Calculated properties

GaHf₆As₂ (No. 189)
functional: DFT (r2SCAN)
interband imaginary permittivity ε″ at 0.5 eV: 39
interband imaginary permittivity ε″ at 0.75 eV: 34
interband imaginary permittivity ε″ at 1 eV: 26
interband imaginary permittivity ε″ at 1.25 eV: 26
interband imaginary permittivity ε″ at 1.5 eV: 27
interband imaginary permittivity ε″ at 2 eV: 31